BaSrNi2O6 (space group P-6m2) by DFT (r2SCAN) (remark: doubtful) → hole mass (harmonic mean over directions) 6.356 m_e
Mg2ZnN2 (space group C2/m) by rev-vdW-DF2 (remark: doubtful) → hole mass (harmonic mean over directions) 0.410 m_e